First-principles data

[r²SCAN] NiPd3Si4 (space group P21/m): E_f = -0.48 eV atom⁻¹
[r²SCAN] Sc4SnS2 (space group #63): E_f = -1.48 eV atom⁻¹